First-principles data

r²SCAN+rVV10 predicts that an Au interstitial defect (Au_i) in ordered AlSb0.75As0.25 (P-43m) (alloy with ordered site occupancies) (remark: this charge state isn't settled) has a shortest Au–Al bond length, q = 0 of 2.70 Å.